Computed values

G₀W₀@r2SCAN gives zincblende aluminum phosphide (structure from r2SCAN relaxation) a calculated direct gap E$_g$^dir of 4.49 eV. As measured, it has a smallest direct gap of 3.6 eV (298 K, at zone centre).